r2SCAN on HSE06 geometries run on AlN, nearest-neighbor H_i–Hf_Al pair, charge -1, spin 1/2, about C1 symmetry, nucleus: Al with 4 N at 1.88 to 1.95 Å, 3.01 Å from the atom with the most spin (remark: the isotropic part lacks core polarization) finished: isotropic ²⁷Al hyperfine coupling a = 5.21 MHz, axial ²⁷Al hyperfine coupling b (A∥ = a + 2b) = 8.98 MHz
PBEsol on HSE06 geometries run on theta-Al2O3, nearest-neighbor V_Al–Ga_Al pair, charge -2, spin 1/2, on the Al site with 4 O at a mean 1.77 Å and the Al site with 4 O at a mean 1.77 Å, about C1 symmetry, nucleus: Al with 6 O at 1.84 to 1.97 Å, part of the defect, 3.54 Å from the atom with the most spin (remark: the isotropic part lacks core polarization) finished: isotropic ²⁷Al hyperfine coupling a = -1.86 MHz, axial ²⁷Al hyperfine coupling b (A∥ = a + 2b) = 0.34 MHz